First-principles data

cubic Ni3Al (Pm-3m), randomly placed Al atoms on Ni sites, 12.0 per 100 lattice sites, or 16% of the Ni sites, begun with parallel moments; LDA on PBEsol geometries (remark: any ferromagnetism of this host is weak, and may not be real); mean size of an atom's magnetic moment: 0.00 μB; largest size of an atom's magnetic moment: 0.00 μB
isolated Cr adatom on H-terminated 4H-SiC(0001) (one H per topmost Si); transition-state theory on r²SCAN+rVV10 (remark: this method missed its lab check on barriers; the search for paths was incomplete; a saddle lies slightly off the traced path; only a scale, as the barrier is under 3 kT); rate per path of hopping in the easiest direction (25 °C): 3.7e+11 s⁻¹; rate per path of hopping in the easiest direction (100 °C): 4.7e+11 s⁻¹; rate per path of hopping in the easiest direction (250 °C): 6.2e+11 s⁻¹; rate per path of hopping in the easiest direction (400 °C): 7.3e+11 s⁻¹
a-SiO2 surface at a coverage of 4.1 OH/nm², band of the Si-O stretch of OH bonded to Si (mixed with the bend of OH bonded to Si; motion of the slab's own bonds; the higher in wavenumber of 2 such; one mode per cell) at the reacting site after the step O-H* + SiCl4 → O-SiCl3* + HCl, 1.5 nm² cell; r²SCAN+rVV10 (remark: not checked against measurements; one small patch, and a learned potential made the glass; the product may have lower forms; less sure, as it couples to atoms that were held); infrared intensity (per cell, field normal to the surface): 0.0 km/mol
ordered Hf0.5Zr0.5O2 (Pc), Mg_Hf-Y_Hf, polar orthorhombic phase, Hf and Zr in alternate (001) planes, charge 0, spin 1/2, about C1 symmetry, nucleus: Mg with 6 O at 1.98 to 2.32 Å, part of the defect, 3.04 Å from the atom with the most spin; DD-PBE0 on HSE06 geometries (remark: a lower, rearranged state exists; the isotropic part lacks core polarization); isotropic ²⁵Mg hyperfine coupling a: 0.36 MHz; axial ²⁵Mg hyperfine coupling b (A∥ = a + 2b): -0.12 MHz
orthorhombic HfO2 (Pca2_1), Sr_Hf-V_O, charge +1, spin 1/2, on the O site with 3 Hf at a mean 2.10 Å, about C1 symmetry, nucleus: O with 3 Hf at 2.12 to 2.16 Å and 1 Sr at 2.72 Å, 2.66 Å from the atom with the most spin; PBEsol on HSE06 geometries (remark: this charge is never the stable one; the electron may be partly the host's own; the sign means little, as η is near 1); quadrupole coupling eQVzz/h of ¹⁷O: 1.60 MHz
alpha-GaN, Ge_Ga-Mn_Ga, in its lowest form at each charge; DFT (r2SCAN) (remark: not checked against measurements); relaxation volume (charge +1, Fermi level at the valence band top): 0.8 Å³; relaxation volume (charge +1, Fermi level at the conduction band bottom): 6.5 Å³; slope of the formation energy with tensile biaxial strain in the (001) plane (charge +1, Fermi level at the valence band top): -102 meV/%; slope of the formation energy with tensile strain under uniaxial stress along [100] (charge +1, Fermi level at the valence band top, minimum over orientations): -43 meV/%; slope of the formation energy with tensile strain under uniaxial stress along [100] (charge +1, Fermi level at the valence band top, maximum over orientations): -26 meV/%
rutile SnO2 (P4_2/mnm), Ni_Sn center, net spin 0 μB at charge 0 and 1 μB at charge -1, in a metastable form at charge -1; HISS + one-dimensional multiphonon theory with HSE06 coupling (remark: a lower electronic state was found; from an extrapolated curve; depends on where the coupling is taken; such values missed their lab check badly, and real capture can be far faster); direct multiphonon capture cross-section at 300 K (electron capture at charge 0): 5.7e-21 cm²
β-Ga2O3 (C2/m), Ca_Ga-H_i, on the Ga site with 6 O neighbours at a mean 2.00 Å, net spin 1 μB at charge +1 and 0 μB at charge 0; HISS; mass-weighted displacement ΔQ between the charge states (+1/0): 3.00 amu^½ Å; largest displacement of an atom between the charge states (+1/0): 0.24 Å
Si(110), with one H on each top Si atom, etch step (*Si)(*SiH)Si(OH)2 + H2O(g) + NH3(g) → (*Si)Si(OH)3 + *SiH2 + NH3(g) (H2O breaking the Si-Si chain bond, with NH3 as the proton's relay; once the site has reacted with 1 H2O), 1.25 nm² cell; RPBE//r²SCAN+rVV10 (remark: r2SCAN+rVV10 missed its lab check on barriers; a higher saddle may lie on the way; other bonds change too; the saddle covers only a later part of the step); activation barrier (from an intermediate): 2.00 eV; transition-state energy (relative to the separated reactants): 1.45 eV
single Co adatom on the Ir(110) surface; transition-state theory on PBEsol (remark: the same calculation in r2SCAN+rVV10 missed its lab check on barriers); rate per path of hopping in the easiest direction (25 °C): 9.8 s⁻¹; rate per path of hopping in the easiest direction (100 °C): 1900 s⁻¹; rate per path of hopping in the easiest direction (250 °C): 730000 s⁻¹; rate per path of hopping in the easiest direction (400 °C): 2e+07 s⁻¹
noncentrosymmetric orthorhombic Pca2₁ polymorph of ZrO2, (101) film at +1% biaxial strain, uniform polarization reversal with oxygen crossing the cation planes, through Pbcm; DFT-PBEsol (remark: the same calculation in r2SCAN+rVV10 missed its lab check; real films switch at far lower fields); intrinsic coercive field from the path's steepest slope (forward): 15.6 MV/cm; intrinsic coercive field from the path's steepest slope (backward): 15.6 MV/cm
bare TiN(100), one impact of a neutral 25 eV Ar atom, incident along the normal, aimed at a point 0.1 Å from the middle of the widest gap between the top atoms, on a line that passes 1.40 Å from N at the top and 1.58 Å from N at the top, slab at 0 K; r²SCAN molecular dynamics (remark: one trajectory, not a mean); kinetic energy of the atoms that stay (at the run's end, after 274 fs): 7.03 eV; gain in potential energy (at the run's end, after 274 fs): 6.68 eV; energy carried off by the damping that stands for the surrounding solid (at the run's end, after 274 fs): 7.17 eV